Calculated properties

Compound  Case  Functional  Remark  Energy change on moving the solute from a substitutional site in bulk Mo to the free-surface site where cleavage leaves it [eV]
V at the Σ19 (116)[1-10] symmetric tilt grain boundary in bcc Mo  one solute atom per 0.61 nm²  DFT (r2SCAN)  not checked against measurements  0.11